1. tetragonal STO, Vac<sub>Ti</sub>: r2SCAN (remark: sensitive to the host's soft mode; the perfect host can distort, which the reference lacks; the host may rearrange around v_Ti(0); v_Ti can rearrange into a lower defect) metastable transition level above valence band (0/-1) 0.61 eV